compound & case & method & remark & result \\
\hline
F-Ge(100) surface (2×1, 1 F on each dimer atom) & etch step (*Ge)2GeF2 + HF(g) → (*Ge)GeF3 + *GeH (HF breaking the Ge-Ge back bond; once the site has reacted with 1 F2), 1.28 nm² cell & r2SCAN+rVV10 & - & length of the new germanium–fluorine bond in the reaction product 1.76 Å; length of the new germanium–hydrogen bond in the reaction product 1.53 Å \\
Si(100)-(2×1) slab fully F-capped at the dimers, one F per dimer atom & etch step (*Ge)SiF3 → *GeF + SiF2(g) (SiF2 leaving; once the site has reacted with 2 F2; Ge in place of two of the site's Si neighbours), 1.18 nm² cell & r2SCAN+rVV10 & other bonds change too & r(Ge–F) for the newly formed bond, product 1.77 Å \\
Si$_{0.5}$Ge$_{0.5}$(100) 2×1 with a single F bonded to each dimer atom & etch step (*Si)2GeF2 + HF(g) → (*Si)GeF3 + *SiH (HF breaking the Ge-Si back bond; once the site has reacted with 1 F2), at a site where one Ge atom starts bonded to F at 1.72, F at 1.77, Si at 2.39, Si at 2.40 Å, 1.22 nm² cell & r2SCAN+rVV10 & one random arrangement of the alloy & r(Ge–F) for the newly formed bond, product 1.70 Å; r(Si–H) for the newly formed bond, product 1.49 Å \\